DFT (PBEsol) predicts that Ru5Co3PtNi (space group P4mm) (on the lattice of Fe5Co3PtNi) (remark: doubtful) has a net magnetization of 0.33 Bohr magnetons per atom. OFR2 gives Mg7Sn (space group P-6m2) (remark: doubtful) a density of states within about 0.2 eV of the Fermi energy of 0.476 states/eV per atom.